ordered Mg$_{0.5}$Zn$_{0.5}$O [Pmc2$_{1}$], Ce atom occupying a Zn lattice site (Ce$_{Zn}$), ordered alloy by r2SCAN with HSE06 band edges (remark: a further charge may be stable; not checked against measurements) => most positive stable charge state 2 e, lowest charge state that is stable 0.00 e
ordered In$_{0.25}$Al$_{0.75}$P [P$\bar{4}$3m], Cu atom occupying an Al lattice site (Cu$_{Al}$), ordered alloy by DD-RSH-CAM (remark: this method missed its lab check) => most positive stable charge state 0.00 e, lowest charge state that is stable -2 e